DFT results

crystal & space group & system & method & remark & result \\
\hline
fcc Au Σ25(430)[001] STGB & - & - & RPBE & the same calculation in r2SCAN missed its lab check; may depend on the cell's size & excess energy of the grain boundary per unit area 0.244 J/m^2 \\
bare Ru(0001) surface & - & reaction NH3 → NH2* + H*, supercell area of 1.01 nm² & optB88-vdW//r2SCAN+rVV10 & r2SCAN+rVV10 missed its lab check on barriers & activation barrier relative to the adsorbed state 1.25 eV; saddle-point energy relative to the isolated reactants 0.10 eV \\
zinc blende GaN with Mg on 12.5% of the cation sites and Si on 12.5% of the cation sites & - & stress-free, one quasi-random Ga36Mg6Si6N48 cell & r2SCAN+rVV10 & - & ECN(Ga) 3.9; mean bond distance of Ga to its bonded neighbours 1.941 Å; ECN(Si) 3.9; mean bond distance of Si to its bonded neighbours 1.771 Å; ECN(Mg) 4.0; mean bond distance of Mg to its bonded neighbours 2.032 Å \\
non-crystalline Al2O3 carrying 7.2 OH per nm² of surface & - & surface O atom (bonded to 3 Al; accepting an H bond from O; 2.9 Å below the adsorbate-free surface's top heavy atom) beside intact adsorbed SiH3Cl, θ = 0.90 nm⁻² & HSE06 ΔSCF on r2SCAN+rVV10 geometries & its lab check passed, but had no case like this; one small patch, and a learned potential made the glass; the surface is metastable, as it has a lower form; a bond of the surface opens & binding energy E_b of the oxygen 1s level with respect to the vacuum level of the surface without adsorbates (calibrated to one measured line) 535.99 eV; O 1s binding energy shift relative to the substrate peak 0.00 eV \\
copper & Fm-3m & brittle cleavage along a (110) sheet of Sn solutes occupying Cu lattice sites, Γ_Sn = 2.77 nm⁻² (1 per 4 primitive 2D cells), cell charge q = 0, cleaved between atomic planes spaced by 1.26 Å & r2SCAN+rVV10 on r2SCAN geometries & the same calculation in r2SCAN missed its lab check & change in relaxed work of separation per Sn atom (bulk-to-surface segregation energy, negative if embrittling) -1.65 eV; change in relaxed work of separation ΔW_sep/W_sep,0 relative to the pure crystal -17.1 % \\
amorphous InGaZnO4 of low density (5.53 g/cm³) & - & O atom (bonded to 3 Ga at 1.83 to 1.90 Å), defect-free, quenched sample 7 & r2SCAN with semicore states & such values missed their lab check; a learned potential made the glass & ¹⁷O C_Q 4.35 MHz \\
AlN(0001), with three F for every four top Al atoms & - & top Al atom (originally bonded to 3 N and 3 F) carrying 1 acac (the surface has 1 F fewer), cell area 1.33 nm² & r2SCAN+rVV10 & the polar slab has an unscreened field & Bader net atomic charge (NAC) of Al 2.53 e; summed ligand Bader charge -0.82 e; Δz of the Al atom (positive outward) -0.13 Å; length of the shortest bond between Al and a surface atom 1.89 Å; remaining back-bond count of the Al atom to the surface 3 \\
borosilicate glass with four B to 15 Si (modelled as Si30B8O72) & - & one Ar atom, at one cell's bottleneck, in a ring of 7 Si, 3 B and 10 O atoms, centred 2.34 Å from the nearest atom of the undisturbed glass, closest contact Ar to B 2.71 Å & r2SCAN on r2SCAN+rVV10 geometries & not checked against measurements; the glass is a bond-switching model & percolation barrier for permeation through the glass, measured from the free gas 0.65 eV; migration barrier from the lowest-energy site to the highest saddle point on the most favorable path through the glass 0.76 eV \\
non-crystalline HfO2 with 6.7 surface OH groups per square nanometer & - & reaction Hf(NMe2)4 → HfC8H24N4(H)* (in which the surface's O-H bond parts, with what it took from the surface in brackets; Hf(NMe2)4 = tetrakis(dimethylamido)hafnium) at a full inhibitor layer of butylphosphonic acid (bound by BuPO3H2 + OH* → PC4H10O3* + H2O; 3.3 per nm²), A = 1.19 nm², P = 10 Pa & transition-state theory on HSE06-D3(BJ)//r2SCAN+rVV10 & not checked against measurements; a product has no bond to the surface, and might desorb; an unconfirmed saddle; one patch of a glass that a learned potential made; the product can fall back, so it assumes a further step that takes 1 s; with estimated vibrations & log10 of the net turnover frequency in s⁻¹ at 150 °C, neglecting competing reactions -26.1; log10 of the net turnover frequency in s⁻¹ at 250 °C, neglecting competing reactions -25.1; log10 of the net turnover frequency in s⁻¹ at 350 °C, neglecting competing reactions -24.4 \\
bare TiN(100) & - & reaction EtOH → C2H5O* + H* (by C-H scission, on the surface's metal atoms; EtOH = ethanol), 1.16 nm² cell & rev-vdW-DF2//r2SCAN+rVV10 & not checked against measurements & ΔE, separated reactants → adsorbed products 0.00 eV \\
β-silicon nitride & - & tantalum interstitial, charge +1, spin 1, about S6 symmetry, nucleus: N with 3 Si at 1.73 to 1.74 Å, 3.29 Å from the atom with the most spin, mean of 6 alike & r2SCAN on HSE06 geometries & - & quadrupolar coupling constant C_Q for nitrogen-14 -2.27 MHz; spin density integrated over the atom's Voronoi cell 0.029 electrons \\
amorphous-phase Ga2O3 & - & O atom (neighbours Ga at 1.84 Å (which has 4 O), Ga at 1.90 Å (4 O), Ga at 2.01 Å (5 O); 3.74 Å from the defect) at interstitial H (charge -1; as H on metal; nearest metals Ga at 1.5 Å, Ga at 1.9 Å, Ga at 2.9 Å, Ga at 3.2 Å and Ga at 3.3 Å) & LAK on r2SCAN geometries & such values missed their lab check; a learned potential made the glass; usually not the lowest form at this charge & ¹⁷O C_Q 4.14 MHz; η (EFG) 0.58 \\
wurtzite GaN with B on 4.17% of the cation sites & - & (0001) film at -2% biaxial strain, one quasi-random Ga46B2N48 cell, lowest unconstrained path found for polarization reversal in 48 formula units & r2SCAN meta-GGA & not checked against measurements & activation barrier for ferroelectric switching 118.8 meV per formula unit \\
α-quartz silica & - & chromium-on-silicon substitution, net magnetization 2 μB (q = 0), 3 μB (q = -1) & HISS & from an extrapolated curve; such barriers missed their lab check, and real ones can be far lower & classical barrier for electron capture at charge state 0 (configuration-coordinate diagram) 0.79 eV \\
amorphous In-Ga-Zn-O (In:Ga:Zn = 4:2:3) & - & O atom (bonded to 1 In and 2 Ga; 3.44 Å from the defect) at interstitial H (charge -1; as H on metal; nearest metals In at 1.9 Å, In at 1.9 Å, Zn at 3.5 Å, Zn at 3.5 Å and In at 3.6 Å) & HSE06 on r2SCAN geometries & such values missed their lab check; a learned potential made the glass; usually not the lowest form at this charge; includes a lasting rearrangement of the glass & ¹⁷O C_Q 5.10 MHz \\
Al_Zn with added H near the a-HfO2/a-InGaZn4O7 interface & - & 6.8 Å into the a-InGaZn4O7 from interface 1 & r2SCAN meta-GGA & one site in one model; shallow levels aren't counted & lowest-formation-energy charge state across the whole amorphous InGaZn4O7 band gap 2 e \\
nickel monosilicide & Pnma & hydrogen interstitial & r2SCAN + defect scattering theory & not checked against measurements & orientationally averaged specific residual resistivity (dilute limit) 0.752 μΩ cm per at.%; dρ_0,a/dc (c → 0) 0.630 μΩ cm per at.%; Δρ_0,b/c in the dilute limit 0.794 μΩ cm per at.%; dilute-limit defect resistivity per at.% for current along c 0.830 μΩ cm per at.% \\
aqueous Si-N acid hydrolysis of Si(NHSiH3)(OH)2-NHSiH3 (SiN cluster model) with H3O⁺ & - & microsolvated by 3 extra waters, 1 mol/L etchant, associative route & ωB97M-V/C-PCM//B3LYP-D4 & this method missed its lab check; no saddle was found, so a constrained structure stands in for it & Gibbs free energy change at 25 °C on going from the separated reactants to transition state 4 (breaking of the Si-N bond) 8.3 kJ/mol \\
a-InGaZnO (In:Ga:Zn = 3:2:1) with one O atom replaced by F & - & site average & DD-PBE0 & a learned potential made the glass; not checked against measurements & O vacancy filling energy relative to ½F2 (q = 0 empty, q = +1 filled, E_F at the CBM, negative if exothermic) -4.24 eV; O vacancy filling energy relative to ½F2 (q = +2 empty, q = +1 filled, E_F at the CBM, negative if exothermic) -4.81 eV \\
pentatitanium trisilicide & P63/mcm & tungsten-on-silicon substitution, Δμ_i ≤ 0 and vacancy E_f ≥ 0 as the only bounds on the rich limits, no limits from other compounds & optB86b-vdW on r2SCAN geometries & not checked against measurements & W impurity formation energy in the Ti-rich limit, referenced to bulk W 1.19 eV; W impurity formation energy in the Si-rich limit, referenced to bulk W 3.25 eV \\
bixbyite In2O3 & Ia-3 & vacancy of In, charge -2, spin 1/2, on the In site with 6 O at a mean 2.19 Å, about C1 symmetry, nucleus: In with 6 O at 2.07 to 2.28 Å, 2.28 Å from the atom with the most spin & r2SCAN on HSE06 geometries & this charge is never the stable one & e²Qq/h of ¹¹⁵In -113 MHz; spin density integrated over the atom's Voronoi cell -0.006 electrons \\
interstitial boron at the coincidence boundary between RuAl(110) and the N-terminated TiN(111) surface & - & areal solute density 1/1.64 nm⁻², commensurate 13:21 surface cells, θ = 11.3°, ε(TiN) = 1.7%, -1.2% & r2SCAN meta-GGA & not checked against measurements; an idealized interface, with no sites tried inside the TiN; the host has moments that may be an artifact & surface segregation energy of an interstitial solute from bulk RuAl onto the RuAl fracture surface (< 0 when bound) -1.10 eV \\
Mo(CO)5 + Si2H6 → Mo(SiH3)2(CO)5 (gas phase, oxidative addition) & - & - & transition-state theory with Eckart tunneling on PBE0-D3(BJ)//ωB97X-D3(BJ) (ωB97X-V for some structures) & the same calculation in ωB97M-V missed its lab check on rates; overstated, as the saddle lies below the reactants; may be far slower at low pressure & log10 of the high-pressure-limit rate constant (cm³ molecule⁻¹ s⁻¹) at 100 °C -11.9; log10 of the high-pressure-limit rate constant (cm³ molecule⁻¹ s⁻¹) at 200 °C -12.4; log10 of the high-pressure-limit rate constant (cm³ molecule⁻¹ s⁻¹) at 300 °C -12.6; log10 of the high-pressure-limit rate constant (cm³ molecule⁻¹ s⁻¹) at 400 °C -12.8 \\
amorphous In-Ga-Zn-O (In:Ga:Zn = 2:2:1) & - & O atom (bonded to 2 In and 2 Ga; 3.47 Å from the defect) at interstitial H (charge -1; as H on metal; nearest metals In at 1.8 Å, In at 2.1 Å, Ga at 3.3 Å, Zn at 3.4 Å and In at 3.6 Å) & r2SCAN meta-GGA & not checked against measurements; a learned potential made the glass; usually not the lowest form at this charge; without the cell's charged background, about 0.2 eV higher per unit of positive charge; with the core hole its sign may differ & ΔE_B(O 1s, initial state) with respect to the pristine-film O average 0.34 eV; initial-state contribution to the O 1s binding energy shift, referenced to the same atom with no defect present -0.23 eV \\
In in place of one Al atom in the top plane of the Al-terminated Al3Ta(110) surface & - & - & RPBE on rescaled rev-vdW-DF2 geometries & the same calculation in rev-vdW-DF2 missed its lab check on pure metals & substitutional incorporation energy (In source: gaseous InH3 minus 3/2 H2, Al sink: crystalline Al) -1.55 eV; segregation energy relative to the equivalent site 5.3 Å below the surface (negative if this site is favored) -1.03 eV \\
ClF3 adsorbed on Si(100)-(2×1), with one Cl on each dimer atom & - & coverage 0.85 per nm², intact & r2SCAN+rVV10 & at best metastable, as a reacted form is lower in r2SCAN+rVV10 & nearest nonbonded approach of adsorbate F to surface Cl 3.17 Å; largest-magnitude change in Cl-F bond length on adsorption (signed) 0.004 Å \\
pristine Ir(111) & - & Cl atom (bonded to 3 Ir of the surface; one of 2 alike) of the adsorbed product of the step TiCl3* → TiCl2* + Cl* (earlier: TiCl4 dissociates at its bond to Cl), θ = 0.98 nm⁻² & PBEsol ΔSCF on r2SCAN+rVV10 geometries & not checked against measurements; the product may have lower forms & Cl 2p3/2 BE shift (after adding the work function of the surface without adsorbates, reference: Cl attached to Ti in TiCl4 vapor) -1.54 eV \\
m-zirconia & - & aluminum-on-zirconium substitution, charge 0, spin 1/2, about C1 symmetry, nucleus: Zr with 7 O at 2.03 to 2.34 Å, 2.34 Å from the atom with the most spin & DD-PBE0 on HSE06 geometries & a lower, rearranged state exists; the isotropic part is numerically unsure by about 3 MHz; the isotropic part lacks core polarization & a_iso(⁹¹Zr) 8.90 MHz \\
pristine Rh(111) & - & surface Rh atom (bonded to H and 9 Rh, and to C of the adsorbate; 0.1 Å above the adsorbate-free surface's top heavy atom) beside reacted GaMe3 (split into CH3Ga (on Rh) and 2 × CH3 (on Rh)), θ = 1.01 nm⁻² & r2SCAN ΔSCF on r2SCAN+rVV10 geometries & its lab check passed, but had no case like this; other products may be lower & Rh 3d5/2 binding energy (referenced to the Fermi level, calibrated to one measured line) 307.08 eV; Rh 3d5/2 binding energy shift relative to the substrate peak -0.14 eV; initial-state Rh 3d5/2 chemical shift referenced to the substrate signal -0.24 eV; ΔBE_final(Rh 3d5/2) vs. substrate peak 0.10 eV \\
bare wz-ZnO(10-10) surface & - & reaction Hf(NEtMe)4 → Hf(NEtMe)3* + NEtMe* (dissociative adsorption), surface supercell of 1.34 nm² & r2SCAN+rVV10 & charge probably enters the slab's conduction band, so it's sensitive to the k-mesh and method; other bonds change too & zero-point energy correction to the reaction energy from the separated reactants to the product -0.05 eV \\
wurtzite AlN with In on 8.33% of the cation sites & - & (0001) film at +1% biaxial strain, one quasi-random Al44In4N48 cell & r2SCAN+rVV10 & - & ECN(Al) 4.0; mean bond distance of Al to its bonded neighbours 1.904 Å; ECN(In) 4.0; mean bond distance of In to its bonded neighbours 2.117 Å; ECN(N) 3.9; mean bond distance of N to its bonded neighbours 1.912 Å \\
the reaction TiCl4* + SiCl3* → TiCl3* + SiCl4* on Si-terminated C49-TiSi2(021) (axes a < c < b) & - & - & harmonic transition-state theory on RPBE//rev-vdW-DF2 & the surface itself rearranges; the path may rise further; only an estimate, as no saddle converged; further bonds break past the saddle & log10 of the reverse reaction rate per site in s⁻¹ at unit coverages and 300 °C 13.1 \\